{"compound": "the reaction CH2N* → HCN* + H* on Si-terminated TiSi(210) (axes b < c < a)", "method": "rev-vdW-DF2", "remark": "this method missed its lab check", "Ea from the adsorbed reactant [eV]": 1.30}